phosphorus, 2D form; vdW-DF-C09; ionization potential (IP): 4.99 eV
HfSeTe, 2D form, +6% in-plane biaxial strain; WC (remark: doubtful); ionization potential (IP): 5.07 eV
Bi2Te2Se, 2D form; GGA-PBE (remark: doubtful); ionization potential (IP): 5.92 eV
Sb4Se5S, 2D form, uniaxial strain εyy = +0.8%, y in-plane and ⊥ shortest lattice vector; r²SCAN; ionization potential (IP): 5.87 eV